DFT results

A15 Nb3Rh, -0.8% biaxial strain in the (001) plane by DFT (PBEsol) -> ρ 9.634 g/cm^3, average distance from each atom to its closest neighbor 2.614 Å, shortest bond length from Nb to its first coordination sphere 2.531 Å, distance from Nb to its farthest first-shell neighbor 3.129 Å, strain along the (001) plane normal 0.480 %
In5AlP4As2 (Cm) by DFT (PBEsol) -> ρ 4.779 g/cm^3, average distance from each atom to its closest neighbor 2.484 Å, unit cell dimension a 7.189 Å, length of lattice vector b 12.47 Å, c-axis lattice parameter 7.191 Å, ∠(a, c) of the conventional cell 109.5 deg
vanadium selenide (V2Se5) (Pbam, #55), at 3 GPa by DFT (PBEsol) -> ρ 5.650 g/cm^3, average distance from each atom to its closest neighbor 2.326 Å, minimum nearest-neighbour distance for V 2.270 Å
CuNiCl4 (Cmmm) by DFT (PBEsol) -> ρ 3.905 g/cm^3, average distance from each atom to its closest neighbor 2.314 Å, unit cell dimension a 7.764 Å, c-axis lattice parameter 3.455 Å, Ni-site bond length averaged over the 6 nearest neighbours 2.324 Å